{"compound": "BeTe2Zn", "space_group": "I-42d, tetragonal", "system": "carriers: holes", "method": "full matrix elements in PBEsol, on HSE06's bands", "μ_p (full-matrix-element calculation) [cm2/V·s]": 220}
{"compound": "CsGaSe2", "space_group": "C2/c, monoclinic", "system": "carriers: holes", "method": "full matrix elements in PBEsol, on HSE06's bands", "μ_p (full-matrix-element calculation) [cm2/V·s]": 1}